Simulation summary

| Compound | Symmetry | System | Theory | Remark | Result |
|---|---|---|---|---|---|
| diamond cubic Si | Fd-3m | Sn on Si's site next to interstitial F, charge 0, spin 1/2, about Cs symmetry, nucleus: Si with 3 Si at 2.33 to 2.34 Å and 1 Sn at 2.51 Å, 2.51 Å from the atom with the most spin, mean of 2 alike | DD-PBE0 on HSE06 geometries | this charge is never the stable one; probably depends on the cell's size; the isotropic part lacks core polarization | ²⁹Si Fermi contact term -33.2 MHz; ²⁹Si anisotropic HFCC A_aniso (A∥ = A_iso + 2A_aniso) -2.73 MHz |
| NH₂/H-terminated AlN(101̄0) (one NH₂ on each top-layer Al, one H on each top-layer N) | - | surface N atom (bonded to 3 Al, and to Al of the adsorbate; 1.7 Å below the adsorbate-free surface's top heavy atom) beside the adsorbed product of the step N-H* + AlEt3 → N-AlEt2* + C2H6, coverage = 1.08/nm2 | r²SCAN+rVV10 | the product may have lower forms | smallest bonded N–Al distance 1.88 Å; N-Al bond length (max) 1.90 Å; substrate–adsorbate bond distance d(N–Al) 1.96 Å |
| gas-phase reaction SiF2(CH3)2 → SiF(CH2)(CH3) + HF | - | - | r²SCAN-D4//PBE0-D3(BJ) | not checked against measurements | Δ_rH(298 K) 397.0 kJ mol⁻¹ |
| bare C54-TiSi2(001) | - | reaction RuCpEt(CO)2 → C9H9O2Ru* + H* (by C-H scission; RuCpEt(CO)2 = dicarbonyl(cyclopentadienyl)(ethyl)ruthenium), 1.57 nm² cell, gas at 10 Pa | transition-state theory on r²SCAN+rVV10 | this method missed its lab check on sticking probabilities; the product is barely a minimum; the slab has a lower form; with estimated vibrations | log10 of the back-reaction rate constant in s⁻¹ at 250 °C 12.9 |
| Pca2₁ Hf₀.₅Zr₀.₅O₂ with 6.25% Yb on cation sites, compensated by vacancies on 1.56% of O sites | - | at zero stress, single quasirandom Hf₁₅Zr₁₅Yb₂O₆₃ supercell without domain walls, tensor axes: 1 long axis, 3 along P (P = 0 in fluorite) | r²SCAN+rVV10 | not checked against measurements | piezoelectric strain constant d33 -2.2 pm/V; piezoelectric strain constant d31 -1.6 pm/V; piezoelectric strain constant d32 -2.6 pm/V; piezoelectric strain constant d15 -2.1 pm/V; piezoelectric strain constant d24 7.5 pm/V; effective piezoelectric coefficient d33,f of a clamped film along c -3.59 pm/V |
| pristine cobalt (0001) substrate | - | Mo atom (bonded to 6 C, and to 2 Co of the surface) of intact adsorbed Mo(CO)6, coverage = 1.19/nm2 | PBEsol ΔSCF on r²SCAN+rVV10 geometries | its lab check passed, but had no case like this; its calibration, in a metal, may not carry over; at best metastable, as a reacted form is lower; less sure for a transition metal in a compound | binding energy of the Mo 3d5/2 photoemission line (zero at the Fermi level, calibrated using one measured line) 227.84 eV |
| P21/c ZrO₂ with N substituting on 3.12% of anion sites, charge-balanced by O vacancies at 1.56% site concentration | - | epitaxially matched to polar-phase (001) at 0% in-plane biaxial strain, oriented to minimize its own energy, Zr₃₂O₆₁N₂ cell | r2SCAN | not checked against measurements | mean strain-clamped static permittivity, electronic plus ionic 20.2; static ε_zz at fixed strain, z along the film normal, the long axis along z and the twofold axis normal to z 17.3; ⟨ε_∞⟩ 4.96; minimum principal value of the static relative permittivity tensor at fixed strain 16.9; intermediate principal component of the static permittivity tensor (clamped) 21.6; highest principal static k value at fixed strain 22.0 |
| monoclinic HfO2 | P21/c | Si on Hf's site next to interstitial H, charge 0, spin 1/2, about C1 symmetry, nucleus: O with 1 H at 1.00 Å and 3 Hf at 2.16 to 2.23 Å, 2.89 Å from the atom with the most spin | r²SCAN on HSE06 geometries | this charge is never the stable one; in a test radical the isotropic part was over 25% off the all-electron value | ¹⁷O A_iso -72.6 MHz; electron–nuclear dipolar coupling constant T for ¹⁷O (A∥ = A_iso + 2T) -15.6 MHz |
| amorphous In-Ga-Zn oxide (In:Ga:Zn = 2:1:1) | - | In atom (neighbours O at 2.07, 2.09, 2.19, 2.27 and 2.32 Å; nearest metal Ga at 2.97 Å; 2.39 Å from the defect) at an O vacancy holding one H (charge 0; as H on metal; the missing O was bonded to 3 In and 1 Zn; nearest metals In at 1.8 Å, Zn at 2.1 Å, In at 2.2 Å, In at 2.4 Å and Ga at 3.3 Å) | HSE06 on r²SCAN geometries | a learned potential made the glass; it may ionize in a larger cell; this form is never the stable one in HSE06 | integrated s spin density within the atom's PAW sphere 0.072 electrons; p-orbital spin population in the atom's PAW sphere 0.047 electrons; spin-up minus spin-down d occupation in the atom's PAW sphere 0.012 electrons |
| clean GaN(10-10) | - | band of the antisymmetric Ga-N stretch of NH bonded to three Ga (mixed with the skeletal bend at NH bonded to three Ga; 2 modes per cell) at the reacting site after the step H2O(g) → OH* + H* (at two bonded surface atoms (bare Ga and bare N)), computational cell 1.3 nm² in area | rev-vdW-DF2 | the product may have lower forms | ⟨d⟩ of the stretching bonds 1.951 Å |
| S-substituted GaAs (F-43m, 3.12% S occupancy on the As site, 6.9×10²⁰ cm⁻³) | - | non-SOC calculation, ordered array of neutral impurities, host at its undoped r2SCAN lattice constants | HSE06 on r²SCAN geometries | this method missed its lab check; the sampled k-points may miss some valleys | E_F − E_V 1.962 eV; increase in the optical absorption threshold energy 0.713 eV; electron Drude effective mass 0.208 m_0; unscreened plasma frequency 2.13 eV |
| isolated neutral K–Fe atom pair | - | energies in the center-of-mass system, classical scattering by the repulsive branch of the lowest state identified | scalar-relativistic LDA | not checked against measurements | momentum-transfer cross section at 100 eV 3.00 Å²; momentum-transfer cross section at 300 eV 1.79 Å²; momentum-transfer cross section at 1000 eV 0.961 Å²; momentum-transfer cross section at 3000 eV 0.459 Å² |
| β-gallium sesquioxide | - | In_Ga center, 1 × 10²⁰ charge-neutral defects per cm³ on octahedral gallium sites | HSE06 (partly with r²SCAN force constants) + T-matrix and Boltzmann transport | the same calculation in r2SCAN missed its lab check; the longest shear waves are probably too slow | average phonon-defect relaxation rate 1/τ at 1 THz, force-constant change only 0.061 ns⁻¹ |
| gas-phase dissociation BEt2 → BEt + C2H5 | - | - | r²SCAN-D4//ωB97X-D3(BJ) | not checked against measurements | dissociation energy at 0 K 3.28 eV |
| B2 NiAl | Pm-3m | Y on Ni's site | RPBE | not checked against measurements | principal value of the isotropic elastic dipole tensor, P (positive = expansive) 21.1 eV |
| titanium diboride | P6/mmm | Siᵢ center | RPBE on r²SCAN geometries | not checked against measurements; may not be converged with the cell's size; it pushes an atom of B off its site | solution energy of Si relative to bulk Si 8.12 eV |
| 4H-carborundum | - | Co_Si center, 4H polytype, charge -1, spin 2, on the hexagonal site of Si, about Cs symmetry, nucleus: Si with 4 C at 1.85 to 1.90 Å, 3.07 Å from the atom with the most spin, mean of 3 alike | PBEsol on HSE06 geometries | the ground state is unsure; not a gapped ground state in this method; the isotropic part lacks core polarization | ²⁹Si Fermi contact term -5.08 MHz; ²⁹Si anisotropic HFCC A_aniso (A∥ = A_iso + 2A_aniso) -0.69 MHz |
| Hdmpd adsorbed on Ru(0001) | - | Hdmpd: 2,4-dimethyl-1,3-pentadiene | rev-vdW-DF2 | this method missed its lab check | adsorption energy, with more negative values meaning stronger binding -2.53 eV; energy of formation from CH₄(g) and H₂(g) 3.88 eV |
| zinc-blende AlP | F-43m | Si on P's site, charge -1, no free-carrier scattering | PBEsol (partly with r²SCAN force constants) + T-matrix and Boltzmann transport | the same calculation in r2SCAN missed its lab check on dopants that give free carriers; the defect's scattering is probably a little low; the change in the bonds probably reaches beyond the atoms calculated | defect density threshold for 10% suppression of κ_ph at room temperature 7.4e+19 per cm³ |
| amorphous SiO2 | - | one H2 molecule, at one cell's lowest site, centred 3.22 Å from the nearest atom of the undisturbed glass, closest contact H to O 2.97 Å, at rest | r²SCAN+rVV10 | a learned potential made the glass | Bader charge q_mol of the molecule 0.00 e; molecular bond distance d_mol 0.746 Å; maximum displacement magnitude among the glass matrix atoms 0.03 Å; strain energy E_strain of the host glass 0.00 eV |
| gaseous Zr(OiPr)2⁻ | - | anion of: diisopropoxozirconium | ωB97M-V//ωB97X-D3(BJ) | - | multiplicity of the most stable spin state 2 |
| SiFI₃ on the Ru/Si-terminated CsCl-type RuSi(110) surface | - | - | detailed balance with unit sticking on r²SCAN+rVV10//rev-vdW-DF2 | the same calculation in rev-vdW-DF2 missed its lab check on binding energies; some starts fell apart, so it may be short-lived | common logarithm of the desorption rate coefficient k_des in s⁻¹ at 200 °C 5.1; common logarithm of the desorption rate coefficient k_des in s⁻¹ at 300 °C 7.2; common logarithm of the desorption rate coefficient k_des in s⁻¹ at 400 °C 8.6 |
| gas-phase dissociative electron attachment e⁻ + MoO2Cl2(py) → MoO2Cl(py)⁻ + Cl | - | py: pyridine | ωB97M-V//ωB97X-D3(BJ) | not checked against measurements; spin-contaminated | E_th (thermochemical, 0 K) 1.58 eV |
| exchange reaction MoO₂Cl₂(g) + AlH(CH₃)₂(g) → MoH(O)₂Cl(g) + Al(CH₃)₂Cl(g) | - | - | ωB97M-V//ωB97X-D3(BJ) | not checked against measurements; the saddle lies below the separated products | activation enthalpy at 298 K relative to the separated reactants on the singlet surface -92.3 kJ mol⁻¹ |
| β-Si₃N₄(0001) with NH₂ and NH coverages of 6.0 and 6.0 nm⁻² | - | etch step (*N)2(*NH)SiH + H2O(g) → (*N)2(*NH)Si(OH) + H2(g) (H2O replacing H), simulation box with 1.50 nm² in-plane area | HSE06-D3(BJ)//r²SCAN+rVV10 with a ωB97M-V cluster correction | r2SCAN+rVV10 missed its lab check on barriers | activation barrier relative to the adsorbed reactants 2.26 eV; ΔE‡ measured from the separated reactants 1.69 eV; reverse barrier from the adsorbed products 3.06 eV |
| the gas-phase ligand exchange InCl3 + SiH2Cl2 → InHCl2 + SiHCl3 | - | - | ωB97M-V//ωB97X-D3(BJ) | - | κ_Eckart (highest TS, 100 °C) 1; κ_Eckart (highest TS, 200 °C) 1; κ_Eckart (highest TS, 300 °C) 1; κ_Eckart (highest TS, 400 °C) 1 |
| gas-phase reaction MoCl4(PMe3)2 + SiH4 → MoHCl3(PMe3)2 + SiH3Cl | - | - | r²SCAN-D4//PBE0-D3(BJ) | not checked against measurements | ΔH_rxn at 298 K 16.3 kJ mol⁻¹ |
| a-Al₂O₃ with an OH site density of 7.2 sites/nm² | - | reaction Mo(MeCp)(CO)2(NO) → Mo(MeCp)(CO)(NO)* + CO (Mo(MeCp)(CO)2(NO) = dicarbonyl(methylcyclopentadienyl)(nitrosyl)molybdenum) at a full inhibitor layer of bis(dimethylamino)dimethylsilane (bound by SiMe2(NMe2)2 + H* → SiC4H12N* + C2H7N; 1.8 per nm²), 10 Pa gas pressure, 1.11 nm² cell | transition-state theory on ωB97M-V//r²SCAN+rVV10 | not checked against measurements; an unconfirmed saddle; one patch of a glass that a learned potential made; the slab has a lower form; with estimated vibrations | log10 of the net rate per site in s⁻¹ at 150 °C, for this reaction in the absence of competing ones -17.1; log10 of the net rate per site in s⁻¹ at 250 °C, for this reaction in the absence of competing ones -14.4; log10 of the net rate per site in s⁻¹ at 350 °C, for this reaction in the absence of competing ones -12.5 |
| pristine (110) facet of Mo | - | ordered monolayer of the alkyne C6H10 (R-C≡CH → RCC* + ½ H2, R = butyl), Γ = 4.77 molecules nm⁻², 1/cell | rev-vdW-DF2 | this kind of calculation missed its lab check; such changes were mostly too negative | Φ_coated − Φ_uncoated -0.90 eV |
| clean Si-Co-Si trilayer-terminated CoSi₂(111) | - | C atom (bonded to O and 2 C, and to Si of the surface) of intact adsorbed hexafluoroacetylacetone (enol), coverage = 0.91/nm2 | PBEsol ΔSCF on r²SCAN+rVV10 geometries | not checked against measurements | core-level C 1s binding-energy shift (relative to C bonded to O and 2 C in gaseous Hhfac, 1.31, 1.36 and 1.52 Å from its heavy neighbours, after adding the adsorbate-free surface's work function) -3.39 eV |
| O_i at the a-SiO₂/a-InGaZnO₄ interface (model no. 2) | - | 1.1 Å from interface 2 in the amorphous InGaZnO₄ layer, with 2 In and 1 Zn nearest neighbors at charge +2 versus 2 In and 1 Zn at charge -2 | r2SCAN | one site in one model; the glass itself may hold the carrier; the defect moves or rebonds away from this site; not converged with the cell's size; the same calculation in HSE06 missed its lab check | (0/-2) charge transition level above the VBM of amorphous InGaZnO₄ 0.96 eV |
| wurtzite-structure GaN with 25% of its cation sites occupied by Gd | - | fully relaxed, single Ga₃₆Gd₁₂N₄₈ SQS, single domain | LDA | not checked against measurements | elastic stiffness coefficient c11 (Voigt notation) 256 GPa; elastic stiffness coefficient c12 (Voigt notation) 130 GPa; elastic stiffness coefficient c13 (Voigt notation) 119 GPa; elastic stiffness coefficient c33 (Voigt notation) 255 GPa; elastic stiffness coefficient c44 (Voigt notation) 65 GPa |